With r2SCAN with semicore states, we obtain for an O atom (bonded to 3 Ga at 1.82 to 1.97 Å) (the lower in coupling of 2 such) in amorphous In-Ga oxide (In:Ga = 1:5) (defect-free, quenched sample 2) (remark: such values missed their lab check; a learned potential made the glass) an electric quadrupole coupling constant C_Q of the O-17 nucleus of 5.37 MHz.
Calculations on an O atom (bonded to 2 In and 1 Ga; 3.26 Å from the defect) at an O vacancy holding one H (charge +1; as H on metal; the missing O was bonded to 3 In and 1 Ga; nearest metals In at 1.9 Å, In at 2.2 Å, In at 2.6 Å, Ga at 2.7 Å and In at 3.8 Å) in amorphous indium gallium zinc oxide with an atomic ratio of In:Ga:Zn = 3:2:1 with LAK on r2SCAN geometries (remark: such values missed their lab check; a learned potential made the glass) yield an electric quadrupole coupling constant C_Q of the O-17 nucleus of 5.71 MHz.
With LAK on r2SCAN geometries, we obtain for an O atom (bonded to 1 In and 2 Ga; to 1 In and 3 Ga without the defect; 2.02 Å from the defect) at an O vacancy (charge 0; the missing O was bonded to 2 Ga and 1 Zn; nearest metals Ga at 1.3 Å, Zn at 1.9 Å, Ga at 2.5 Å, Ga at 3.1 Å and Zn at 3.4 Å) in amorphous InGaZnO4 (a-InGaZnO4) (remark: such values missed their lab check; a learned potential made the glass) an electric quadrupole coupling constant C_Q of the O-17 nucleus of 2.95 MHz.
With r2SCAN, we obtain for an O atom (bonded to 1 In and 3 Zn; 3.14 Å from the defect) at an O vacancy (charge 0; the missing O was bonded to 4 Zn; nearest metals Zn at 1.5 Å, Zn at 1.8 Å, Zn at 2.0 Å, Zn at 2.4 Å and Zn at 3.2 Å) in amorphous In-Zn-O with In:Zn = 1:5 (remark: such values missed their lab check; a learned potential made the glass) an electric quadrupole coupling constant C_Q of the O-17 nucleus of 0.99 MHz and a ηQ of 0.73.
With LAK on r2SCAN geometries, we obtain for an O atom (bonded to 3 In and 1 Ga; 3.75 Å from the defect) at an O vacancy holding one H (charge +1; as H on metal; the missing O was bonded to 3 In and 1 Zn; nearest metals In at 2.0 Å, In at 2.2 Å, Zn at 2.3 Å, In at 2.4 Å and Zn at 3.2 Å) in amorphous indium gallium zinc oxide with an atomic ratio of In:Ga:Zn = 4:1:1 (remark: such values missed their lab check; a learned potential made the glass) an electric quadrupole coupling constant C_Q of the O-17 nucleus of 2.03 MHz.
With LAK on r2SCAN geometries, we obtain for an O atom (bonded to 4 In; 3.35 Å from the defect) (the higher in coupling of 2 such) at an O vacancy holding one H (charge -1; as H on metal; the missing O was bonded to 3 In; nearest metals In at 1.9 Å, In at 2.0 Å, In at 2.4 Å, In at 2.7 Å and Zn at 4.0 Å) in amorphous In-Zn-O with In:Zn = 5:1 (remark: such values missed their lab check; a learned potential made the glass; the structure isn't a minimum in HSE06; it may ionize in a larger cell; metals trap two of the electrons, and in HSE06 such forms are almost never as stable as charge +1) an electric quadrupole coupling constant C_Q of the O-17 nucleus of 2.69 MHz.
Calculations on an O atom (bonded to 3 In at 2.02 to 2.09 Å) in amorphous indium gallium zinc oxide with an atomic ratio of In:Ga:Zn = 10:1:1 (pristine, quenched model 4) with HSE06 on r2SCAN geometries (remark: such values missed their lab check; a learned potential made the glass) yield an electric quadrupole coupling constant C_Q of the O-17 nucleus of 5.09 MHz.
Calculations on an O atom (bonded to 3 In; 2.87 Å from the defect) at an O vacancy holding two H (charge 0; as two H on metals; the missing O was bonded to 1 In and 2 Ga; nearest metals Ga at 1.8 Å, In at 2.2 Å, Ga at 2.5 Å, Ga at 2.9 Å and Ga at 3.5 Å) in amorphous In-Ga-O with In:Ga = 3:1 with LAK on r2SCAN geometries (remark: such values missed their lab check; a learned potential made the glass) yield an electric quadrupole coupling constant C_Q of the O-17 nucleus of 4.47 MHz.
Calculations on an O atom (bonded to 1 In and 3 Zn; 3.96 Å from the defect) at interstitial H (charge +1; as a hydroxyl; nearest metals Zn at 2.4 Å, In at 2.5 Å, Ga at 2.5 Å, Ga at 2.5 Å and Zn at 2.6 Å) in amorphous indium gallium zinc oxide with an atomic ratio of In:Ga:Zn = 2:1:2 with r2SCAN (remark: such values missed their lab check; a learned potential made the glass) yield an electric quadrupole coupling constant C_Q of the O-17 nucleus of 1.51 MHz and a ηQ of 0.50.
With HSE06 on r2SCAN geometries, we obtain for an O atom (bonded to 3 In and 1 Ga; 3.59 Å from the defect) at an O vacancy (charge +2; the missing O was bonded to 1 In, 1 Ga and 2 Zn; nearest metals Zn at 2.0 Å, Ga at 2.1 Å, In at 2.3 Å, Zn at 2.8 Å and Zn at 3.0 Å) in amorphous indium gallium zinc oxide with an atomic ratio of In:Ga:Zn = 5:1:6 (remark: such values missed their lab check; a learned potential made the glass) an electric quadrupole coupling constant C_Q of the O-17 nucleus of -2.17 MHz.
Calculations on an O atom (bonded to 3 In; 3.26 Å from the defect) at an O vacancy holding one H (charge +1; as H on metal; the missing O was bonded to 2 In, 1 Ga and 1 Zn; nearest metals In at 2.0 Å, In at 2.2 Å, Zn at 2.5 Å, Ga at 2.8 Å and Zn at 3.6 Å) in amorphous In-Ga-Zn oxide (In:Ga:Zn = 5:1:3) with HSE06 on r2SCAN geometries (remark: such values missed their lab check; a learned potential made the glass; the structure isn't a minimum in HSE06) yield an electric quadrupole coupling constant C_Q of the O-17 nucleus of 6.10 MHz.
Calculations on an O atom (bonded to 1 In and 2 Ga at 1.86 to 2.15 Å) in amorphous indium gallium zinc oxide with an atomic ratio of In:Ga:Zn = 1:2:1 (pristine, quenched model 4) with r2SCAN (remark: such values missed their lab check; a learned potential made the glass) yield an electric quadrupole coupling constant C_Q of the O-17 nucleus of 4.89 MHz and a ηQ of 0.38.
With HSE06 on r2SCAN geometries, we obtain for an O atom (bonded to 3 Ga at 1.87 to 1.97 Å) in amorphous Ga-Zn-O with Ga:Zn = 5:1 (pristine, quenched model 2) (remark: such values missed their lab check; a learned potential made the glass) an electric quadrupole coupling constant C_Q of the O-17 nucleus of 6.46 MHz.
Calculations on an O atom (bonded to 1 In and 2 Ga; 3.43 Å from the defect) at an O vacancy holding two H (charge +2; as one H on metal and a hydroxyl; the missing O was bonded to 3 Ga; nearest metals Ga at 1.8 Å, Ga at 2.4 Å, Ga at 2.8 Å, Ga at 2.9 Å and Ga at 3.1 Å) in amorphous indium gallium zinc oxide with an atomic ratio of In:Ga:Zn = 1:4:1 with HSE06 on r2SCAN geometries (remark: such values missed their lab check; a learned potential made the glass; the sign means little, as η is near 1) yield an electric quadrupole coupling constant C_Q of the O-17 nucleus of 4.60 MHz.
With LAK on r2SCAN geometries, we obtain for an O atom (bonded to 1 In and 3 Zn; 2.78 Å from the defect) at an O vacancy (charge +2; the missing O was bonded to 1 In and 3 Zn; nearest metals Zn at 2.1 Å, In at 2.2 Å, Zn at 2.3 Å, Zn at 2.4 Å and In at 3.4 Å) in amorphous In-Zn-O with In:Zn = 1:3 (remark: such values missed their lab check; a learned potential made the glass; includes a lasting rearrangement of the glass) an electric quadrupole coupling constant C_Q of the O-17 nucleus of -2.00 MHz.
Calculations on an O atom (bonded to 2 In, 1 Ga and 1 Zn; 3.92 Å from the defect) at an O vacancy (charge 0; the missing O was bonded to 1 In and 2 Ga; nearest metals Ga at 1.5 Å, Ga at 1.6 Å, In at 2.7 Å, Zn at 3.3 Å and In at 3.5 Å) in amorphous indium gallium zinc oxide with an atomic ratio of In:Ga:Zn = 1:3:2 with LAK on r2SCAN geometries (remark: such values missed their lab check; a learned potential made the glass) yield an electric quadrupole coupling constant C_Q of the O-17 nucleus of -2.50 MHz.
Calculations on an O atom (bonded to 2 Ga and 1 Zn; 3.50 Å from the defect) at an O vacancy holding one H (charge +1; as H on metal; the missing O was bonded to 2 Ga and 1 Zn; nearest metals Ga at 1.8 Å, Zn at 2.0 Å, Ga at 2.5 Å, Zn at 3.1 Å and Ga at 3.3 Å) in amorphous Ga-Zn-O with Ga:Zn = 2:1 with HSE06 on r2SCAN geometries (remark: such values missed their lab check; a learned potential made the glass) yield an electric quadrupole coupling constant C_Q of the O-17 nucleus of 4.76 MHz.
Calculations on an O atom (bonded to 1 In and 3 Zn; 3.89 Å from the defect) at an O vacancy (charge +2; the missing O was bonded to 1 In and 3 Zn; nearest metals Zn at 2.0 Å, Zn at 2.0 Å, Zn at 2.3 Å, In at 2.7 Å and In at 3.3 Å) in amorphous In-Zn-O with In:Zn = 2:1 with HSE06 on r2SCAN geometries (remark: such values missed their lab check; a learned potential made the glass) yield an electric quadrupole coupling constant C_Q of the O-17 nucleus of -1.17 MHz.
Calculations on an O atom (bonded to 2 In and 1 Ga at 1.84 to 2.16 Å) in amorphous indium gallium zinc oxide with an atomic ratio of In:Ga:Zn = 2:2:1 (pristine, quenched model 4) with HSE06 on r2SCAN geometries (remark: such values missed their lab check; a learned potential made the glass) yield an electric quadrupole coupling constant C_Q of the O-17 nucleus of 4.91 MHz.
Calculations on an O atom (bonded to 2 In and 2 Zn; 2.84 Å from the defect) at interstitial H (charge -1; as H on metal; nearest metals In at 1.8 Å, In at 2.0 Å, Zn at 3.0 Å, Zn at 3.0 Å and Zn at 3.2 Å) in amorphous In-Ga-Zn oxide (In:Ga:Zn = 1:1:4) with HSE06 on r2SCAN geometries (remark: such values missed their lab check; a learned potential made the glass; usually not the lowest form at this charge; includes a lasting rearrangement of the glass) yield an electric quadrupole coupling constant C_Q of the O-17 nucleus of 2.24 MHz.
With HSE06 on r2SCAN geometries, we obtain for an O atom (bonded to 2 In and 2 Zn; 2.57 Å from the defect) at an O vacancy holding one H (charge +1; as H on metal; the missing O was bonded to 3 In and 1 Zn; nearest metals Zn at 2.0 Å, In at 2.2 Å, In at 2.5 Å, In at 2.5 Å and In at 3.6 Å) in amorphous indium gallium zinc oxide with an atomic ratio of In:Ga:Zn = 3:1:2 (remark: such values missed their lab check; a learned potential made the glass) an electric quadrupole coupling constant C_Q of the O-17 nucleus of -1.63 MHz.
With LAK on r2SCAN geometries, we obtain for an O atom (bonded to 4 In; 2.88 Å from the defect) at an O vacancy holding one H (charge +1; as H on metal; the missing O was bonded to 3 In and 1 Ga; nearest metals Ga at 1.8 Å, In at 2.3 Å, In at 2.4 Å, Ga at 3.2 Å and In at 3.3 Å) in amorphous In-Ga-O with In:Ga = 1:1 (remark: such values missed their lab check; a learned potential made the glass) an electric quadrupole coupling constant C_Q of the O-17 nucleus of 2.74 MHz.
With HSE06 on r2SCAN geometries, we obtain for an O atom (bonded to 4 In; 3.34 Å from the defect) at interstitial H (charge -1; as a hydroxyl; nearest metals In at 2.7 Å, In at 2.7 Å, In at 2.9 Å, In at 3.0 Å and Ga at 3.0 Å) in amorphous indium gallium zinc oxide with an atomic ratio of In:Ga:Zn = 3:1:1 (remark: such values missed their lab check; a learned potential made the glass; metals trap two of the electrons, and in HSE06 such forms are almost never as stable as charge +1) an electric quadrupole coupling constant C_Q of the O-17 nucleus of -1.98 MHz.
With HSE06 on r2SCAN geometries, we obtain for an O atom (bonded to 4 Zn at 1.91 to 2.13 Å) in amorphous In-Zn oxide (In:Zn = 1:2) (defect-free, quenched sample 2) (remark: such values missed their lab check; a learned potential made the glass) an electric quadrupole coupling constant C_Q of the O-17 nucleus of 3.31 MHz.